At the HSE06 + one-dimensional multiphonon theory level, a Tc-for-Zn substitution in ZnO (net spin 3 μB at charge +2 and 4 μB at charge +1, in a metastable form at charge +2) (remark: from an extrapolated curve; such values missed their lab check badly, and real capture can be far faster) shows a direct multiphonon electron capture cross-section at 300 K, charge state +2 of 2e-14 cm², a direct multiphonon electron capture cross-section at 150 K, charge state +2 of 1.6e-14 cm², a direct multiphonon electron capture cross-section at 450 K, charge state +2 of 2.2e-14 cm², an electron capture coefficient C$_n$ at 300 K by direct multiphonon capture, initial charge state +2 of 4.8e-07 cm³/s and a local Arrhenius activation energy of the electron-capture cross-section σ$_n$ at about 300 K, trap charge +2 before capture of 0.01 eV.

At the r2SCAN on HSE06 geometries level, the V$_\text{O}$–N$_\text{O}$ pair in cubic Y$_2$O$_3$ (charge +2, spin 1/2, about C1 symmetry, nucleus: Y with 4 O at 2.16 to 2.24 Å and 1 N at 2.21 Å, 2.21 Å from the atom with the most spin) shows a spin density integrated over the atom's Voronoi cell of 0.027 electrons.

According to rev-vdW-DF2, OH on 1 ML fcc-site H preadsorbed on Co(0001) (adsorbed without dissociation, 1.19/nm²) (remark: at best metastable, as a reacted form is lower in r2SCAN+rVV10; a bond of the surface opens) has a shortest O(adsorbate)-Co(surface) bond length of 1.99 angstrom.

At the ωB97M-V//ωB97X-D3(BJ) level, the ligand-exchange reaction SiH(N(CH$_3$)$_2$)3 + Si$_2$H$_6$ → SiH$_2$(N(CH$_3$)$_2$)2 + CH$_3$N(CH$_3$)SiH$_2$SiH$_3$ in the gas phase (remark: not checked against measurements) shows a Δ$_r$H(298 K) of 33.1 kJ/mol, a ΔG$_{rxn}$ (100 °C, 1 bar) of 19.8 kJ/mol, a ΔG$_{rxn}$ (200 °C, 1 bar) of 16.6 kJ/mol, a ΔG$_{rxn}$ (300 °C, 1 bar) of 13.4 kJ/mol and a ΔG$_{rxn}$ (400 °C, 1 bar) of 10.3 kJ/mol.

At the ωB97X-D3(BJ) level, the reactant-side complex (gas-phase oxidative addition, Ru(CO)$_4$ + HF → RuHF(CO)$_4$) (in the singlet electronic state) shows a F–H distance (bond broken in the reaction) of 0.96 angstrom, a Mayer bond order (MBO) of the F–H bond cleaved during the reaction of 0.89, a distance between the Ru and F atoms that become bonded in the reaction of 3.21 angstrom, a Mayer bond order of the Ru–F bond formed in the reaction of 0.03, a distance between the Ru and H atoms that become bonded in the reaction of 2.25 angstrom and a Mayer bond order of the Ru–H bond formed in the reaction of 0.08.

According to r2SCAN ΔSCF on r2SCAN+rVV10 geometries, a C atom (in C3H9OSi; bonded to 3 H and Si) of the adsorbed product of the step O-H* + SiHMe(OEt)2 → O-SiHMe(OEt)* + EtOH on am-SiO$_2$ with a surface OH concentration of 4.1 per nm² (adsorbed at a surface density of 0.69 × 10¹⁴ per cm²) (remark: its lab check passed, but had no case like this; one small patch, and a learned potential made the glass; the surface is metastable, as it has a lower form; the product may have lower forms) has an E$_B$(C 1s) (adsorbate-free surface E$_{vac}$ = 0, calibrated to one experimental line) of 289.97 eV.

At the ωB97M-V//r2SCAN+rVV10 level, the reaction O-AlBr2* + H2O → O-AlBr(OH)* + HBr (co-reactant's ligand exchange; following O-H* + AlBr3 → O-AlBr2* + HBr; the grafted Al is bonded to one O and two OH of the surface) on hydroxylated α-Al2O3(0001), with 15.3 bridging OH per nm² (1.37 nm² cell) (remark: not checked against measurements; other bonds change too) shows a reaction energy from separated reactants to separated products of 0.22 eV, a reaction energy from separated reactants to adsorbed products, before desorption of -0.36 eV and a desorption energy E$_{des}$ (gaseous product) of 0.58 eV.

At the GGA-PBEsol level, the bcc W Σ13(510)[001] symmetric tilt GB with N solute (1.3 solute atoms/nm²) (remark: the same calculation in r2SCAN missed its lab check) shows an energy change on moving the solute from its most stable bulk W site to the most stable segregation site (negative if bound) of -2.56 eV.

According to LAK on r2SCAN geometries, an O atom (bonded to 3 In; 2.75 Å from the defect) at interstitial H (charge +1; as a hydroxyl; nearest metals Zn at 2.3 Å, In at 2.5 Å, In at 2.5 Å, In at 2.7 Å and In at 2.8 Å) in a-In-Zn-O (cation ratio In:Zn = 1:3) (remark: such values missed their lab check; a learned potential made the glass) has a ¹⁷O quadrupolar coupling constant C_Q of 4.25 MHz.

At the r²SCAN level, Ge$_\text{C}$ in W$_2$C (space group P$\bar{3}$1m) (most stable of the symmetry-inequivalent sites, chemical-potential limits from the pure elements or the onset of spontaneous vacancies, other compounds neglected) (remark: not checked against measurements) shows a solution energy of Ge under W-rich conditions, relative to bulk Ge of 4.58 eV and a solution energy of Ge under C-rich conditions, relative to bulk Ge of 4.66 eV.

According to HSE06, Ru on Cd's site in zinc-blende CdTe (space group F-43m) (net spin 1 μB at charge +1 and 2 μB at charge 0, in a metastable form at charge 0) has a generalized coordinate change ΔQ, charge states +1/0 of 5.59 amu^½ Å and a maximum ionic displacement between the +1 and 0 charge states of 0.22 angstrom.

According to HISS, O-deficient site (V_O) with 2 H added, close to the a-La$_2$O$_3$/a-HfO$_2$ interface (z = 0.5 Å into amorphous HfO$_2$, with z = 0 at interface 1) (remark: one site in one model; a lower structure may be missing; includes a wider rearrangement of the stack; not checked against measurements) has a binding energy of 2 H relative to free atoms (positive = bound), in charge state +2 before and after of 5.71 eV.